DFT results

With RPBE + Boltzmann transport, we obtain for Lu2Au2In (P4/mbm) (remark: the same calculation in r2SCAN missed its lab check; the phonons aren't converged; the lattice has imaginary phonons at 295 K in one or more functionals) a phonon-limited electrical resistivity along a at 373 K of 68.4 μΩ cm, a ρ_c(373 K), phonon-limited of 29.6 μΩ cm and a direction-averaged phonon-limited resistivity at 373 K of 47.6 μΩ cm.
Calculations on CoPtO2 (R-3m) with r²SCAN + Boltzmann transport (remark: this method missed its lab check) yield a phonon-limited electrical resistivity along a at 373 K of 3.05 μΩ cm, a ρ_c(373 K), phonon-limited of 6670 μΩ cm and a direction-averaged phonon-limited resistivity at 373 K of 4.58 μΩ cm.